First-principles data

## zinc-blende GaAs (space group F4̄3m), F substitutional on As (FAs), 1×10²⁰ cm⁻³ neutral defects, fluorine relaxed off-site into a vacancy–interstitial-like configuration
HSE06 (partly with r2SCAN force constants) + T-matrix and Boltzmann transport results
remark: the same calculation in r2SCAN missed its lab check
phonon thermal conductivity at room temperature with the defect's mass mismatch but unchanged force constants: 39.9 W/(m·K)
lattice thermal conductivity κL at room temperature including only the force-constant perturbation of the defect: 19.2 W/(m·K)

## amorphous Ga₂O₃, Ga atom (bonded to 5 O; 3.41 Å from the defect) at interstitial H (charge -1; as H on metal; nearest metals Ga at 1.5 Å, Ga at 2.9 Å, Ga at 2.9 Å, Ga at 3.0 Å and Ga at 3.3 Å)
LAK on r2SCAN geometries results
remark: such values missed their lab check; a learned potential made the glass; usually not the lowest form at this charge
⁷¹Ga quadrupole coupling constant (C_Q): 12.9 MHz